1. orthorhombic LiSr2NH2 (Pnma), (001) slab, terminated by H (out of LiH) over Li (out of LiH) and Sr: r²SCAN surface energy 0.38 J/m2
2. tetragonal BaGaAlSe4 (P4/nbm), (110) slab, terminated by half a plane of Ba over Se: r2SCAN+rVV10 surface energy 0.52 J/m2
3. Ni3InN (Pm-3m), (111) surface, ending in half a plane of N over Ni3In: r²SCAN surface energy 1.47 J/m2
4. monoclinic Sr2Mn3(HPO4)2(PO4)2 (P21/c), (100) slab, terminated by O over Sr: r2SCAN+U surface energy 0.62 J/m2